Calculated properties

PBEsol on HSE06 geometries run on cubic C in No. 227, Al–Mg complex (Al(C)–Mg(C)), charge +1, spin 1, about C3v symmetry, nucleus: C with 4 C at 1.53 to 1.55 Å, 2.38 Å from the atom with the most spin, mean of 3 alike finished: isotropic ¹³C hyperfine coupling a = 9.84 MHz, axial ¹³C hyperfine coupling b (A∥ = a + 2b) = 2.14 MHz, net spin on the atom (in its Voronoi cell) = 0.031 electrons
DD-PBE0 on HSE06 geometries run on 4H-SiC in No. 186, Ti–C complex (Ti(Si)–C(i)), 4H polytype, charge -1, spin 1/2, on the quasi-cubic site of Si, about Cs symmetry, nucleus: C with 4 Si at 1.83 to 1.90 Å, 2.61 Å from the atom with the most spin, mean of 2 alike finished: isotropic ¹³C hyperfine coupling a = 22.7 MHz, axial ¹³C hyperfine coupling b (A∥ = a + 2b) = 2.28 MHz, net spin on the atom (in its Voronoi cell) = 0.024 electrons